With r2SCAN+rVV10, we obtain for CsSc16Hf12B6S24 in P-6m2 an elongation of the Wulff shape of 1, an area fraction of the dominant facet family in the Wulff shape of 64 % and a sphericity of the equilibrium crystal shape of 0.69.

Calculations on perovskite YScO3 with r2SCAN yield an elongation of the Wulff shape of 1.04, a degree of flatness of the equilibrium particle shape of 1.04, an area fraction of the dominant facet family in the Wulff shape of 63 %, a surface energy weighted by Wulff facet area fractions of 1.40 J/m², an E_f of a 5 nm nanoparticle of -3.714 eV atom⁻¹ and a sphericity of the equilibrium crystal shape of 0.93.

Calculations on cubic Ti7MoN8 in #225 with r2SCAN yield an elongation of the Wulff shape of 1, a degree of flatness of the equilibrium particle shape of 1, a surface energy weighted by Wulff facet area fractions of 1.42 J/m² and an E_f of a 5 nm nanoparticle of -1.613 eV atom⁻¹.

Calculations on La2ScZrN4 in Pmma with r2SCAN yield an elongation of the Wulff shape of 1.19, a degree of flatness of the equilibrium particle shape of 1.14, an area fraction of the dominant facet family in the Wulff shape of 38 %, a surface energy weighted by Wulff facet area fractions of 1.28 J/m², an E_f of a 5 nm nanoparticle of -1.592 eV atom⁻¹ and a sphericity of the equilibrium crystal shape of 0.93.

Calculations on monoclinic Ac2GaAlO6 in #11 with r2SCAN (remark: with most of the surface rearranged) yield an elongation of the Wulff shape of 1.03, a degree of flatness of the equilibrium particle shape of 1.05, an area fraction of the dominant facet family in the Wulff shape of 27 %, a surface energy weighted by Wulff facet area fractions of 0.77 J/m², an E_f of a 5 nm nanoparticle of -3.045 eV atom⁻¹ and a sphericity of the equilibrium crystal shape of 0.91.

Calculations on CsBO2 in P41212 with r2SCAN+rVV10 (remark: with most of the surface rearranged) yield an elongation of the Wulff shape of 1 and a surface energy weighted by Wulff facet area fractions of 0.42 J/m².

Calculations on alpha-Y2Si2O7 in #2 with r2SCAN+rVV10 yield an elongation of the Wulff shape of 1.44, a degree of flatness of the equilibrium particle shape of 1.04, an area fraction of the dominant facet family in the Wulff shape of 32 %, a surface energy weighted by Wulff facet area fractions of 1.35 J/m², an E_f of a 5 nm nanoparticle of -3.419 eV atom⁻¹ and a sphericity of the equilibrium crystal shape of 0.88.

With r2SCAN+rVV10, we obtain for monoclinic Sr2Ir3O8 in #12 an elongation of the Wulff shape of 1.17, a degree of flatness of the equilibrium particle shape of 1.17, an area fraction of the dominant facet family in the Wulff shape of 29 %, a surface energy weighted by Wulff facet area fractions of 1.18 J/m², an E_f of a 5 nm nanoparticle of -1.504 eV atom⁻¹ and a sphericity of the equilibrium crystal shape of 0.92.

Calculations on Cs3SeS4 in P1 with r2SCAN+rVV10 yield an elongation of the Wulff shape of 1.1, a degree of flatness of the equilibrium particle shape of 1.07, an area fraction of the dominant facet family in the Wulff shape of 15 % and a sphericity of the equilibrium crystal shape of 0.94.

With r2SCAN, we obtain for PrTaO4 in P21/c an elongation of the Wulff shape of 1.16, a degree of flatness of the equilibrium particle shape of 1.07, an area fraction of the dominant facet family in the Wulff shape of 38 %, a surface energy weighted by Wulff facet area fractions of 1.06 J/m², an E_f of a 5 nm nanoparticle of -3.341 eV atom⁻¹ and a sphericity of the equilibrium crystal shape of 0.90.

With r2SCAN, we obtain for monoclinic Y5Si4 in #14 an elongation of the Wulff shape of 1.05, a degree of flatness of the equilibrium particle shape of 1.04, an area fraction of the dominant facet family in the Wulff shape of 18 %, a surface energy weighted by Wulff facet area fractions of 1.24 J/m², an E_f of a 5 nm nanoparticle of -0.608 eV atom⁻¹ and a sphericity of the equilibrium crystal shape of 0.96.

With r2SCAN, we obtain for theta-Al2O3 in C2/m an elongation of the Wulff shape of 1.1, a degree of flatness of the equilibrium particle shape of 1.41, an area fraction of the dominant facet family in the Wulff shape of 47 %, a surface energy weighted by Wulff facet area fractions of 1.05 J/m², an E_f of a 5 nm nanoparticle of -3.197 eV atom⁻¹ and a sphericity of the equilibrium crystal shape of 0.81. As measured, Al2O3 (phase not stated) has a mean surface energy of 0.9 J/m².

With r2SCAN+rVV10, we obtain for orthorhombic Hg4SeS3 in #31 (remark: with most of the surface rearranged) an elongation of the Wulff shape of 1.37, a degree of flatness of the equilibrium particle shape of 1.07, a surface energy weighted by Wulff facet area fractions of 0.32 J/m², an E_f of a 5 nm nanoparticle of -0.135 eV atom⁻¹ and a sphericity of the equilibrium crystal shape of 0.92.

Calculations on trigonal Hf8Cd2Al2N5 in #164 with r2SCAN yield an elongation of the Wulff shape of 1, a degree of flatness of the equilibrium particle shape of 1.32, an area fraction of the dominant facet family in the Wulff shape of 31 %, a surface energy weighted by Wulff facet area fractions of 1.56 J/m², an E_f of a 5 nm nanoparticle of -0.963 eV atom⁻¹ and a sphericity of the equilibrium crystal shape of 0.91.

Calculations on monoclinic ScTa24As16S16 in #6 with r2SCAN yield an elongation of the Wulff shape of 1, a degree of flatness of the equilibrium particle shape of 3.61, an area fraction of the dominant facet family in the Wulff shape of 63 %, a surface energy weighted by Wulff facet area fractions of 0.61 J/m², an E_f of a 5 nm nanoparticle of -0.698 eV atom⁻¹ and a sphericity of the equilibrium crystal shape of 0.70.

With r2SCAN, we obtain for Pr4Ru3Rh12Hg9B8 in Cmmm an elongation of the Wulff shape of 1.09, a degree of flatness of the equilibrium particle shape of 2.8, an area fraction of the dominant facet family in the Wulff shape of 59 %, a surface energy weighted by Wulff facet area fractions of 0.78 J/m², an E_f of a 5 nm nanoparticle of -0.350 eV atom⁻¹ and a sphericity of the equilibrium crystal shape of 0.75.

With r2SCAN+rVV10, we obtain for monoclinic KCa4Hg2TlC16 in #12 an elongation of the Wulff shape of 1.15, a degree of flatness of the equilibrium particle shape of 4.78, an area fraction of the dominant facet family in the Wulff shape of 72 %, a surface energy weighted by Wulff facet area fractions of 0.71 J/m², an E_f of a 5 nm nanoparticle of -0.014 eV atom⁻¹ and a sphericity of the equilibrium crystal shape of 0.61.

Calculations on hexagonal RbY21Ni14Si14Cl14 in #174 with r2SCAN+rVV10 yield an elongation of the Wulff shape of 1, a degree of flatness of the equilibrium particle shape of 10.68, an area fraction of the dominant facet family in the Wulff shape of 85 %, a surface energy weighted by Wulff facet area fractions of 0.26 J/m² and a sphericity of the equilibrium crystal shape of 0.43.

With r2SCAN, we obtain for orthorhombic Ti5Si2As2 in #64 an elongation of the Wulff shape of 1.02, a degree of flatness of the equilibrium particle shape of 1.45, an area fraction of the dominant facet family in the Wulff shape of 38 %, a surface energy weighted by Wulff facet area fractions of 1.55 J/m², an E_f of a 5 nm nanoparticle of -0.770 eV atom⁻¹ and a sphericity of the equilibrium crystal shape of 0.90.

With r2SCAN, we obtain for Ba4Al6O13 in R32 an elongation of the Wulff shape of 1, a degree of flatness of the equilibrium particle shape of 1.85, an area fraction of the dominant facet family in the Wulff shape of 48 %, a surface energy weighted by Wulff facet area fractions of 0.89 J/m², an E_f of a 5 nm nanoparticle of -3.146 eV atom⁻¹ and a sphericity of the equilibrium crystal shape of 0.82.

With r2SCAN, we obtain for orthorhombic Ti3S in #63 an elongation of the Wulff shape of 1.02, a degree of flatness of the equilibrium particle shape of 1.13, an area fraction of the dominant facet family in the Wulff shape of 20 %, a surface energy weighted by Wulff facet area fractions of 1.91 J/m², an E_f of a 5 nm nanoparticle of -0.697 eV atom⁻¹ and a sphericity of the equilibrium crystal shape of 0.96.

Calculations on rhombohedral K2SiTeO6 in #146 with r2SCAN+rVV10 yield an elongation of the Wulff shape of 1 and an E_f of a 5 nm nanoparticle of -1.930 eV atom⁻¹.

With r2SCAN+rVV10, we obtain for monoclinic Cu2ZnSnTe2Se2 in #5 an elongation of the Wulff shape of 1.04, a degree of flatness of the equilibrium particle shape of 1.11, a surface energy weighted by Wulff facet area fractions of 0.52 J/m², an E_f of a 5 nm nanoparticle of -0.239 eV atom⁻¹ and a sphericity of the equilibrium crystal shape of 0.94.

With r2SCAN+rVV10, we obtain for tetragonal Sr3Ga2O6 in #139 an elongation of the Wulff shape of 1, a degree of flatness of the equilibrium particle shape of 1.14, an area fraction of the dominant facet family in the Wulff shape of 35 %, a surface energy weighted by Wulff facet area fractions of 1.09 J/m², an E_f of a 5 nm nanoparticle of -2.599 eV atom⁻¹ and a sphericity of the equilibrium crystal shape of 0.92.

Calculations on SrFeN2 in P-1 with r2SCAN+rVV10 yield an elongation of the Wulff shape of 1.1, a degree of flatness of the equilibrium particle shape of 1.08, an area fraction of the dominant facet family in the Wulff shape of 21 %, a surface energy weighted by Wulff facet area fractions of 1.05 J/m², an E_f of a 5 nm nanoparticle of -0.500 eV atom⁻¹ and a sphericity of the equilibrium crystal shape of 0.93.

With r2SCAN, we obtain for orthorhombic W3B in #63 an elongation of the Wulff shape of 1.02, a degree of flatness of the equilibrium particle shape of 1.16, an area fraction of the dominant facet family in the Wulff shape of 21 %, a surface energy weighted by Wulff facet area fractions of 3.41 J/m², an E_f of a 5 nm nanoparticle of 0.227 eV atom⁻¹ and a sphericity of the equilibrium crystal shape of 0.96.

With r2SCAN+rVV10, we obtain for tetragonal Sc2SnO2 in #139 an elongation of the Wulff shape of 1.11, a degree of flatness of the equilibrium particle shape of 1, an area fraction of the dominant facet family in the Wulff shape of 51 %, a surface energy weighted by Wulff facet area fractions of 0.97 J/m², an E_f of a 5 nm nanoparticle of -2.589 eV atom⁻¹ and a sphericity of the equilibrium crystal shape of 0.90.

Calculations on Sc6As5Te in C2/m with r2SCAN yield an elongation of the Wulff shape of 1, a degree of flatness of the equilibrium particle shape of 1, an area fraction of the dominant facet family in the Wulff shape of 67 %, a surface energy weighted by Wulff facet area fractions of 0.66 J/m², an E_f of a 5 nm nanoparticle of -1.441 eV atom⁻¹ and a sphericity of the equilibrium crystal shape of 0.81.

Calculations on rhombohedral Hf5In2B8 in #166 with r2SCAN yield an elongation of the Wulff shape of 1, a degree of flatness of the equilibrium particle shape of 5.13, an area fraction of the dominant facet family in the Wulff shape of 73 %, a surface energy weighted by Wulff facet area fractions of 1.03 J/m², an E_f of a 5 nm nanoparticle of -0.724 eV atom⁻¹ and a sphericity of the equilibrium crystal shape of 0.61.

Calculations on orthorhombic V2O5 in #59 with r2SCAN+D4 yield an elongation of the Wulff shape of 1.37, a degree of flatness of the equilibrium particle shape of 2.4, an area fraction of the dominant facet family in the Wulff shape of 46 %, a surface energy weighted by Wulff facet area fractions of 0.42 J/m², an E_f of a 5 nm nanoparticle of -2.448 eV atom⁻¹ and a sphericity of the equilibrium crystal shape of 0.77.

With r2SCAN+rVV10, we obtain for K2Ba5Mg4Mn8As12 in P-3m1 an elongation of the Wulff shape of 1 and an area fraction of the dominant facet family in the Wulff shape of 63 %.

With r2SCAN, we obtain for trigonal LiTi2Ta6Nb10C15S6 in #157 an elongation of the Wulff shape of 1, a degree of flatness of the equilibrium particle shape of 6.71, an area fraction of the dominant facet family in the Wulff shape of 78 %, a surface energy weighted by Wulff facet area fractions of 0.62 J/m², an E_f of a 5 nm nanoparticle of -0.753 eV atom⁻¹ and a sphericity of the equilibrium crystal shape of 0.53.